Simulation summary

Calculations on the reaction Co(CO)2(NO)* → Co(CO)(NO)* + CO* on Al/Co-terminated CoAl(110) with harmonic transition-state theory on r2SCAN+rVV10//rev-vdW-DF2 (remark: the same calculation in rev-vdW-DF2 missed its lab check on barriers; the energy of spin polarization is rev-vdW-DF2's; the slab's lower magnetic state isn't used) yield a log10 of the forward rate constant in s⁻¹ (200 °C) of 9.8, a log10 of the forward rate constant in s⁻¹ (300 °C) of 10.3, a log10 of the forward rate constant in s⁻¹ (400 °C) of 10.6 and a log10 of the backward rate constant in s⁻¹ (300 °C, per site at unit coverages) of 6.2.

Calculations on the reaction SiF* → F* + Si* on Ir(111) with harmonic transition-state theory on rev-vdW-DF2 (remark: this method missed its lab check on barriers) yield a log10 of the forward rate constant in s⁻¹ (200 °C) of -8.6, a log10 of the forward rate constant in s⁻¹ (300 °C) of -4.9, a log10 of the forward rate constant in s⁻¹ (400 °C) of -2.2 and a log10 of the backward rate constant in s⁻¹ (300 °C, per site at unit coverages) of 12.0.

Calculations on the reaction Al(CH3)3Br* → Al(CH3)3* + Br* on Mo(110) with harmonic transition-state theory on r2SCAN+rVV10//rev-vdW-DF2 (remark: the same calculation in rev-vdW-DF2 missed its lab check on barriers; an adsorbate has partly split; a pose with a barely broken bond is lower; the path may rise further; only an estimate, as no saddle converged; further bonds break past the saddle) yield a log10 of the forward rate constant in s⁻¹ (200 °C) of 12.0, a log10 of the forward rate constant in s⁻¹ (300 °C) of 12.0 and a log10 of the forward rate constant in s⁻¹ (400 °C) of 12.0.

With harmonic transition-state theory on RPBE//rev-vdW-DF2, we obtain for the reaction Ru(chd)(CO)3* + O* → Ru(CO)3* + cyclo[CH(O)CH2CH2CHCHCH]* on Ru(10-15) (chd: 1,3-cyclohexadiene) (remark: the barrier may be far too high, as the path may not begin at the reactant's lowest pose; only an estimate, as no saddle converged) a log10 of the forward rate constant in s⁻¹ (200 °C, per site at unit coverages) of -12.4, a log10 of the forward rate constant in s⁻¹ (300 °C, per site at unit coverages) of -7.4, a log10 of the forward rate constant in s⁻¹ (400 °C, per site at unit coverages) of -3.9 and a log10 of the backward rate constant in s⁻¹ (300 °C, per site at unit coverages) of -11.8.

Calculations on Ti(CH3)* + H* → Ti* + CH4* on the aluminum-terminated (110) surface of Al3Ti with harmonic transition-state theory on RPBE//rev-vdW-DF2 (remark: the saddle is only one stage's, and another may be higher; DFT didn't follow the whole path) yield a log10 of the forward rate constant in s⁻¹ (200 °C, per site at unit coverages) of 11.1, a log10 of the forward rate constant in s⁻¹ (300 °C, per site at unit coverages) of 11.6, a log10 of the forward rate constant in s⁻¹ (400 °C, per site at unit coverages) of 11.9 and a log10 of the backward rate constant in s⁻¹ (300 °C, per site at unit coverages) of 7.4.

With harmonic transition-state theory on rev-vdW-DF2, we obtain for Rh(CH2CHCH2)3* + O* → Rh(CH2CHCH2)2(CH2CHCH)* + OH* on Rh(111) (remark: this method missed its lab check on barriers; a lower path, on which other bonds change too, may exist) a log10 of the forward rate constant in s⁻¹ (200 °C, per site at unit coverages) of 6.3, a log10 of the forward rate constant in s⁻¹ (300 °C, per site at unit coverages) of 7.5, a log10 of the forward rate constant in s⁻¹ (400 °C, per site at unit coverages) of 8.4 and a log10 of the backward rate constant in s⁻¹ (300 °C, per site at unit coverages) of -10.7.

Calculations on AlH3Cl* → AlH3* + Cl* on Cu(111) with harmonic transition-state theory on r2SCAN+rVV10//rev-vdW-DF2 (remark: the same calculation in rev-vdW-DF2 missed its lab check on barriers) yield a log10 of the forward rate constant in s⁻¹ (200 °C) of 7.1, a log10 of the forward rate constant in s⁻¹ (300 °C) of 8.1, a log10 of the forward rate constant in s⁻¹ (400 °C) of 8.9 and a log10 of the backward rate constant in s⁻¹ (300 °C, per site at unit coverages) of 11.1.

Calculations on *HCN → *CH + *N on Al3Ta(110) (Al-terminated) with harmonic transition-state theory on optB88-vdW//rev-vdW-DF2 (remark: the same calculation in rev-vdW-DF2 missed its lab check on barriers) yield a log10 of the forward rate constant in s⁻¹ (200 °C) of 7.6, a log10 of the forward rate constant in s⁻¹ (300 °C) of 8.6, a log10 of the forward rate constant in s⁻¹ (400 °C) of 9.4, a log10 of the backward rate constant in s⁻¹ (300 °C, per site at unit coverages) of 3.2 and a log10 of the reaction probability per collision from the gas (300 °C) of 0.0.

Calculations on *CNH → *CN + *H on RuAl(100) (Al-terminated) with harmonic transition-state theory on rev-vdW-DF2 (remark: this method missed its lab check on barriers; a much lower path may exist) yield a log10 of the forward rate constant in s⁻¹ (200 °C) of 0.5, a log10 of the forward rate constant in s⁻¹ (300 °C) of 2.9, a log10 of the forward rate constant in s⁻¹ (400 °C) of 4.5 and a log10 of the backward rate constant in s⁻¹ (300 °C, per site at unit coverages) of -1.6.

Calculations on loss of one Cl atom from adsorbed AlCl4 to the surface, forming AlCl3* and Cl*, on Al-terminated CuAl2(001) (θ phase) with harmonic transition-state theory on optB88-vdW//rev-vdW-DF2 (remark: the same calculation in rev-vdW-DF2 missed its lab check on barriers) yield a log10 of the forward rate constant in s⁻¹ (200 °C) of 10.5, a log10 of the forward rate constant in s⁻¹ (300 °C) of 10.9, a log10 of the forward rate constant in s⁻¹ (400 °C) of 11.2 and a log10 of the backward rate constant in s⁻¹ (300 °C, per site at unit coverages) of 9.4.

With harmonic transition-state theory on r2SCAN+rVV10//rev-vdW-DF2, we obtain for the elementary step MoOI4* → MoI4* + O* on Si-terminated MoSi2(10-11) (hexagonal phase) (remark: the same calculation in rev-vdW-DF2 missed its lab check on barriers; the saddle has no imaginary mode on a rigid slab; further bonds break past the saddle) a log10 of the forward rate constant in s⁻¹ (200 °C) of 9.4, a log10 of the forward rate constant in s⁻¹ (300 °C) of 10.0, a log10 of the forward rate constant in s⁻¹ (400 °C) of 10.3 and a log10 of the reaction probability per collision from the gas (300 °C) of 0.0.

Calculations on the reaction CCC* → C2* + C* on Si-terminated C54-TiSi2(111) with harmonic transition-state theory on r2SCAN+rVV10//rev-vdW-DF2 (remark: the same calculation in rev-vdW-DF2 missed its lab check on barriers; the surface itself rearranges) yield a log10 of the forward rate constant in s⁻¹ (200 °C) of 0.1, a log10 of the forward rate constant in s⁻¹ (300 °C) of 2.5, a log10 of the forward rate constant in s⁻¹ (400 °C) of 4.1 and a log10 of the backward rate constant in s⁻¹ (300 °C, per site at unit coverages) of 3.0.

Calculations on the reaction Al(CH3)* → Al* + CH3* on Al/Ni-terminated NiAl(110) precovered with 12.8 Al per nm² (surface cell area 0.94 nm²) with harmonic transition-state theory on RPBE//rev-vdW-DF2 yield a log10 of the forward rate constant in s⁻¹ (200 °C) of 5.1, a log10 of the forward rate constant in s⁻¹ (300 °C) of 6.3 and a log10 of the forward rate constant in s⁻¹ (400 °C) of 7.2.

With harmonic transition-state theory on rev-vdW-DF2, we obtain for the decomposition of adsorbed Mo(NH)I3 to adsorbed MoI3 and NH over the Mo/N-terminated (001) surface of β-Mo2N (remark: this method missed its lab check on barriers; the program warned about an electronic state; only an estimate, as no saddle converged) a log10 of the forward rate constant in s⁻¹ (200 °C) of 3.2, a log10 of the forward rate constant in s⁻¹ (300 °C) of 4.9 and a log10 of the forward rate constant in s⁻¹ (400 °C) of 6.1.

Calculations on CH3* → CH2* + H* on Ni/Si-terminated NiSi(111) with harmonic transition-state theory on RPBE//rev-vdW-DF2 yield a log10 of the forward rate constant in s⁻¹ (200 °C) of -3.4, a log10 of the forward rate constant in s⁻¹ (300 °C) of -0.6, a log10 of the forward rate constant in s⁻¹ (400 °C) of 1.3 and a log10 of the backward rate constant in s⁻¹ (300 °C, per site at unit coverages) of 2.5.

Calculations on CH3CH(C)NCHC* → CH3C(C)NCHC* + H* on Ni(111) with harmonic transition-state theory on rev-vdW-DF2 (remark: this method missed its lab check on barriers) yield a log10 of the forward rate constant in s⁻¹ (200 °C) of 8.9, a log10 of the forward rate constant in s⁻¹ (300 °C) of 9.7, a log10 of the forward rate constant in s⁻¹ (400 °C) of 10.3 and a log10 of the backward rate constant in s⁻¹ (300 °C, per site at unit coverages) of 3.6.